According to PBEsol, a Bi_Co center in tetragonal cobalt fluoride [P4_2/mnm, No. 136] (site fraction 1/8) (remark: doubtful) has a lattice parameter c of 3.242 Å and a relative change in mean atomic volume of 7.640 %.